compound, symmetry, functional, result
KBeTiTe3, #11, r2SCAN+rVV10, first-neighbor distance r(Be–Te) 2.42 angstrom; first-neighbor distance r(Ti–Te) 2.74 angstrom; first-neighbor distance r(K–Te) 3.49 angstrom
TaRhPt3, #15, DFT-r2SCAN, NN Pt–Pt separation 2.73 angstrom; first-neighbor distance r(Ta–Rh) 2.75 angstrom
Y2ZnSe, #63, DFT-r2SCAN, NN Zn–Zn separation 2.71 angstrom; first-neighbor distance r(Y–Se) 2.86 angstrom
Cr5CoIr6, #71, DFT-r2SCAN, first-neighbor distance r(Co–Ir) 2.61 angstrom; first-neighbor distance r(Cr–Ir) 2.62 angstrom